First-principles data

* Zr3Ir2Cu (Cmmm): r²SCAN formation energy -0.7 eV/atom